{"compound": "CdGaS4Sb", "space_group": "I-4, No. 82", "method": "r²SCAN+rVV10", "formation energy [eV/atom]": -0.45}
{"compound": "zinc-blende gallium mononitride", "space_group": "F-43m, No. 216", "system": "temperature: 300, bands: hse06, carriers: electrons, doping: 19", "method": "strained cells' stresses (r²SCAN)", "P-wave modulus (AMSET input) [GPa]": 347}
{"compound": "K2CuBr3", "space_group": "Pnma", "method": "r²SCAN+rVV10", "magnetic moment per atom [μB per atom]": 0.00}
{"compound": "Mg2PdPt4Zn3", "space_group": "Pmmm", "method": "phonons alone in PBEsol, at 300 K", "electron mean free path at 300 K [nm]": 36.1}
{"compound": "BaMgSn2", "space_group": "Cmcm, No. 63", "method": "r2SCAN", "magnetic moment per atom [μB per atom]": 0.00}
{"compound": "AlBeCu2", "space_group": "Fm-3m, No. 225", "method": "r2SCAN", "formation energy [eV/atom]": -0.15}
{"compound": "AlInO3", "space_group": "R3c, No. 161", "method": "r2SCAN", "effective hole mass m_h* along the direction of largest mass [m_0]": 3.18, "splitting between the top two valence bands at the VBM [eV]": 0.00, "minimum CB to CB+1 separation ΔE_min around the CBM [eV]": 2.08, "minimum splitting between the top two valence bands near the VBM [eV]": 0.00}
{"compound": "H3Li2NaPt", "space_group": "P4/mmm, No. 123", "method": "r2SCAN", "formation energy [eV/atom]": -0.46}
{"compound": "CaCl6Te", "space_group": "R-3, No. 148", "method": "r²SCAN+rVV10", "magnetic moment per atom [μB per atom]": 0.00}
{"compound": "RuTa2W5", "space_group": "P4/mmm, No. 123", "system": "wavelength: 633, thickness: 10", "method": "PBE", "CIE 1976 a,b chroma": 1, "solar absorptance α_s (flat surface) [%]": 37, "daylight transmittance at a film thickness of 10 nm [%]": 16, "width of the photon-energy range with indefinite permittivity [eV]": 0.00, "absolute reflectance anisotropy between polarizations at 633 nm [points]": 3, "spectrally averaged (400–700 nm) volume-normalised absorption of a small nanosphere in water [μm² per μm³]": 10.0}
{"compound": "BiNb6Sn", "space_group": "Pm-3, No. 200", "method": "PBEsol", "bulk modulus B_0 [GPa]": 176}
{"compound": "LiSb2", "space_group": "P4/mmm, No. 123", "method": "r2SCAN", "atomic volume [Å³ per atom]": 24.2}
{"compound": "Mg8H15F", "space_group": "Cm", "method": "HSE06", "computed E_gap [eV]": 5.61}
{"compound": "AlIrO4", "space_group": "Cmmm", "method": "r2SCAN", "max. atomic moment [μB]": 0.67, "saturation magnetization [T]": 0.00, "absolute DOS spin polarization at E_F [%]": 0.0, "energy of the lowest non-ferromagnetic order relative to the ferromagnetic state [meV per magnetic atom]": -84}
{"compound": "WSi2P4", "space_group": "R3m", "method": "HSE06", "computed E_gap [eV]": 0.78}
{"compound": "Ba4KNb3S12", "space_group": "P2_1, No. 4", "method": "r²SCAN+rVV10", "theoretical density [g/cm3]": 3.30, "E_coh [eV/atom]": 5.04}
{"compound": "CaI2Li2Te", "space_group": "I4/mmm, No. 139", "system": "start: r²SCAN", "method": "G0W0 from r²SCAN", "minimum direct gap from r²SCAN-based G₀W₀ [eV]": 4.28, "difference between the direct and fundamental band gaps (G0W0 from r2SCAN) [eV]": 0.02}
{"compound": "MgO8Ta2Zr", "space_group": "C2/c, No. 15", "method": "r2SCAN", "atomic volume [Å³ per atom]": 11.5}
{"compound": "CuNb4Ti", "space_group": "P4/nmm, No. 129", "method": "linear response in r²SCAN", "electron-phonon mass enhancement parameter λ": 1.18}
{"compound": "AlLaSi5Sr5", "space_group": "Amm2, No. 38", "method": "r2SCAN", "magnetic moment per atom [μB per atom]": 0.00}
{"compound": "Ga11P9SSe2", "space_group": "I2_12_12_1, No. 24", "method": "HSE06", "computed smallest direct gap [eV]": 2.37, "theoretical density [g/cm3]": 4.19, "decomposition energy (negative if stable) [meV per atom]": 5}
{"compound": "Zn2Sb3I", "space_group": "C2/c", "method": "HSE06", "formation energy [eV/atom]": -0.24}
{"compound": "H2Pd2RhSc", "space_group": "I-4m2, No. 119", "method": "PBEsol", "atomic volume [Å³ per atom]": 10.9}
{"compound": "Sc2(CN2)3 (scandium carbodiimide)", "space_group": "C2/m, No. 12", "method": "r²SCAN, of the electrons alone, at long wavelengths", "RI": 2.072, "Δn": 0.786}
{"compound": "F6Ga2Ti", "space_group": "R3m, No. 160", "method": "PBEsol", "formation energy [eV/atom]": -2.56}
{"compound": "BrCl", "space_group": "Cmcm", "method": "r²SCAN+rVV10", "lowest optical phonon frequency [cm^-1]": 29, "frequency of the highest optical mode at the Γ point (LO–TO splitting included) [cm^-1]": 281, "total hyperbolic bandwidth [cm^-1]": 219, "ω_min of the polar optical modes [cm^-1]": 29}
{"compound": "CaCl2I4Zr2", "space_group": "P-3m1, No. 164", "method": "r²SCAN+rVV10", "theoretical density [g/cm3]": 4.97, "decomposition energy (negative if stable) [meV per atom]": 52, "E_coh [eV/atom]": 4.11}
{"compound": "RbBiMo2O8 (rubidium bismuth double molybdate)", "space_group": "Pccm, No. 49", "method": "r2SCAN", "m_e* [m_0]": 1.40}
{"compound": "NaHfSe2", "space_group": "P63/mmc", "method": "r²SCAN+rVV10", "theoretical density [g/cm3]": 6.89, "E_coh [eV/atom]": 4.76, "electronic density of states at the Fermi level N(E_F) [per eV per atom]": 0.208}
{"compound": "HBO2 (metaboric acid)", "space_group": "P2_1, No. 4", "method": "HSE06", "computed E_gap [eV]": 9.15}
{"compound": "Br6CuLiTe", "space_group": "R3, No. 146", "method": "r²SCAN+D4", "formation energy [eV/atom]": -0.68}
{"compound": "rhombohedral BiFeO3", "space_group": "R3c", "measured": "BiFeO3 (perovskite): saturation moment per atom 0.01 μB (in a saturating field, 5 K, weak ferromagnetism of canted antiferromagnet, epitaxial film, SQUID magnetometry)", "method": "r²SCAN+U", "magnetic moment per atom [μB per atom]": 0.00}